Calculated properties

According to r2SCAN+rVV10 with HSE06 band edges, a substitutional Y impurity at the Sr site in SrLaSbTe [R3m, No. 160] (at the chemical potential limit most favorable to the defect) has a ΔHf (EF = E_VBM + Eg/2) of -0.22 eV.
According to r2SCAN meta-GGA, a substitutionally disordered alloy of V0.25Nb0.75As2 [C2/m, No. 12] has a mixing energy of 14.1 meV/atom, a regular-solution coefficient of the mixing energy of 0.226 eV per shared site, a calculated density of 7.26 g/cm³ and a unit-cell volume increase over the Vegard value of 0.3 %.
At the r2SCAN meta-GGA level, Y6MnGe2S14 [P3, No. 143] shows a net magnetic moment μ of 0.00 μB per atom.
At the r2SCAN with HSE06 band edges level, a substitutional Al impurity at the Pb site in Na4PbO4 [P-1, No. 2] shows an unpaired electron count at charge +1 of 2, an unpaired electron count at charge 0 of 1 and an unpaired electron count at charge -1 of 0.00.
According to HSE06 hybrid DFT, the (001) surface of Ba3Zr2Se7 [I4/mmm] (ending in Se over Ba, from the bulk band edges) has an E_vac − E_VBM of 4.49 eV.
According to r2SCAN+rVV10, C2H5CuO4P [P21/c, No. 14] has a vertical distance between the top and bottom atoms of a layer of 10.33 Å, a bulk interlayer spacing of 9.64 Å and a closest interlayer contact distance of 2.46 Å.
According to r2SCAN with HSE06 band edges, O vacancy in KPO3 [P21/c] (site 4e at 0.27 0.55 0.03, in the growth that favours it most) (remark: further charges may be stable) has a formation energy in the +2 charge state with the Fermi level at the valence band maximum of -4.75 eV, a formation energy in the +1 charge state with the Fermi level at the valence band maximum of -1.17 eV and a formation energy in the 0 charge state with the Fermi level at the valence band maximum of 0.89 eV.
According to r2SCAN with HSE06 band edges, La on Ca's site in Ca4(CN2)N2 [Pnma] (site 4c at 0.14 0.25 0.76, in the growth that favours it most) has a formation energy in the +1 charge state with the Fermi level at the valence band maximum of -1.57 eV.